Computed values

monoclinic ZrO2 (P21/c), Ca on Zr's site next to Cl on O's site, charge 0, spin 1/2, on the O site with 3 Zr at a mean 2.09 Å, about C1 symmetry, nucleus: Zr with 7 O at 2.05 to 2.25 Å, 4.5 Å from the atom with the most spin by r²SCAN on HSE06 geometries (remark: this charge is never the stable one; the isotropic part lacks core polarization; in a test radical the isotropic part was over 25% off the all-electron value) => ⁹¹Zr anisotropic hyperfine coupling constant b (A∥ = a + 2b) -1.90 MHz